With DFT (r2SCAN), we obtain for Ca3ReC3 in P63/m a formation energy of 0.00 eV atom⁻¹.
With DFT (r2SCAN), we obtain for LuU4O4S5 in I4/mmm a formation energy of -2.80 eV atom⁻¹.
Calculations on K₂LiScSb₂ in C222, orthorhombic with DFT (r2SCAN) yield a formation energy of -0.87 eV atom⁻¹.
With r²SCANh, we obtain for SrMgTiO₄ in I-4, tetragonal a formation energy of -3.14 eV atom⁻¹.